[r2SCAN] hexagonal ScAs [P63/mmc, no. 194]: net magnetic moment μ = 0.0 Bohr magnetons per atom